Simulation summary

## ZnTe, doped with 10^17.9 cm⁻³ As, grown at 950 °C with anion share 0.25
HSE (33% exact exchange) defect energies in mass action results
remark: in holes, at the solubility limit
log10 doping limit (cm⁻³): 19.65

## TbNi3CuIn (R3m)
r2SCAN meta-GGA results
remark: 4f moments left out
net spin moment: 0.00 μB per atom

## Si: the Si(001) surface with 1 B, 1 Cl and 2 Si added, structure 36908e
PBEsol results
energy difference ΔE with respect to the starting configuration: -0.45 eV

## Pd4Sn (I4/m)
r2SCAN meta-GGA results
ΔE_f: -0.41 eV/atom